Calculated properties

compound & space group & case & theory & result & experiment \\
\hline
KCl2 & I4/mmm & on the lattice of RbCl2 & GGA-PBEsol & lowest optical phonon at the zone centre (negative if imaginary) 30.75 cm⁻¹ & - \\
ZrGa$_2$ & #191 & [0001]–[11-20] shear strain: +4.5% & HSE06 hybrid DFT & lowest optical phonon at the zone centre (negative if imaginary) 15.38 cm⁻¹ & - \\
Ba$_2$Zn$_2$SiPb & #187 & - & MACE-MPA-0 (machine-learned potential) & lowest optical phonon at the zone centre (negative if imaginary) 19.97 cm⁻¹ & - \\
Mg$_2$Pd$_3$Sn$_2$ & #160 & - & PET-OMAD-S (machine-learned potential) & lowest optical phonon at the zone centre (negative if imaginary) 70.30 cm⁻¹ & - \\
MgAg$_2$Al$_2$ & #12 & at 3 GPa & r2SCAN meta-GGA & lowest optical phonon at the zone centre (negative if imaginary) 69.29 cm⁻¹ & - \\
Zn$_5$HgO$_6$ & #12 & - & HSE06 hybrid DFT & lowest optical phonon at the zone centre (negative if imaginary) 38.06 cm⁻¹ & - \\
Ga$_4$Sb$_3$As & #160 & - & r2SCAN meta-GGA & lowest optical phonon at the zone centre (negative if imaginary) 40.41 cm⁻¹; mean lattice thermal conductivity at 300 K 20.76 W/(m K); lattice thermal conductivity across the c axis at 300 K 21.82 W/(m K); mean lattice thermal conductivity at 300 K with a single isotope of each element 21.19 W/(m K) & GaAs0.25Sb0.75 (alloy, F-43m): thermal conductivity = 0.058 W/(cm K), or 5.8 W/(m K) (ceramic, 300 K, total, hot pressed) \\
Rb2ZrCl2Br4 & C2/m & - & PET-MAD-S 1.6+D3(BJ) (machine-learned potential) & lowest optical phonon at the zone centre (negative if imaginary) 20.49 cm⁻¹ & - \\
Ti$_3$Sn & #221 & -0.5% [111] uniaxial strain & HSE06 hybrid DFT & lowest optical phonon at the zone centre (negative if imaginary) 126.2 cm⁻¹ & - \\
B1 InSe & - & uniaxial [001] strain of +3%, laterally clamped & HSE06 hybrid DFT & lowest optical phonon at the zone centre (negative if imaginary) 39.39 cm⁻¹ & - \\
TaNb$_3$Ni$_2$ & #38 & -1.6% (100) biaxial strain & GGA-PBEsol & lowest optical phonon at the zone centre (negative if imaginary) 117.9 cm⁻¹ & - \\
RbKAgAs & P21/m & - & GGA-PBEsol & lowest optical phonon at the zone centre (negative if imaginary) 55.87 cm⁻¹ & - \\